First-principles data

Calculations on TaRu3Si2 [P4/mmm] with HISS yield a calculated band gap of 0.00 eV.
Calculations on Si substituting for Sb in B4PAsSb2 [I-42m] (1 in 8) with PBEsol yield a calculated largest Eg near the Fermi energy of 0.652 eV and a calculated gap between the highest occupied and lowest unoccupied levels of 0.000 eV.
Calculations on Y2Sc4Ge3O2 [I4/mmm] with SevenNet-0 (machine-learned potential) yield a ΔEf of -1.71 eV atom⁻¹.
With PBE0, we obtain for WSnO4 [P213] a calculated largest Eg near the Fermi energy of 5.335 eV and a calculated gap between the highest occupied and lowest unoccupied levels of 5.335 eV. Measurements on it find an optical gap of 2.91 eV (β, powder, microcubes).
Calculations on Sr substituting for Ba in Ba2TiSnO6 [Amm2] (1 in 6) with PBEsol yield a substitutional energy of 0.06 eV.
With vdW-DF2, we obtain for W incorporated on the Sn sublattice in cubic stannic oxide [Pa-3, cubic] (1 out of 8) (remark: doubtful: the moment doesn't fit the electron count, so bands are partly filled on this k-mesh) a total spin magnetic moment of the cell of 1 μ_B and a highest spin magnetic moment among all atomic sites of 0.602 μ_B.
With rVV10, we obtain for hexagonal AlB5N6 [P-62m, hexagonal] an ω_max(Γ) of the simulation cell of 1384 cm-1.
Calculations on tetragonal ordered Mg0.4Cd0.6S(100) [I-4m2, tetragonal] (4.1-Å-thick slab) with HSE06 yield a calculated band gap of 3.50 eV.
Calculations on tetragonal ordered LaPd2Ge1.5Si0.5 [P-4m2, tetragonal] with PBEsol yield a density of states N(E) averaged over approximately EF ± 0.4 eV of 0.549 states/eV per atom.
With HSE06, we obtain for the (110) surface of CaLaS2 [P4/mmm] (14.3 Å film) a calculated band gap of 0.00 eV.
Calculations on Cl incorporated on the S sublattice (site 4 of 4) in triclinic ordered Cd0.8Hg0.2S0.8Se0.2 [P1, triclinic] (1 out of 16) with r2SCAN+D3(BJ)-ATM (remark: doubtful: it includes the strain energy of another functional's geometry) yield a substitutional energy of 0.18 eV.
Calculations on tetragonal ordered Si0.5Sn0.5 [I-4m2, tetragonal] with r2SCAN+D3(BJ)-ATM yield a density of states N(E) averaged over approximately EF ± 0.4 eV of 0.073 states/eV per atom.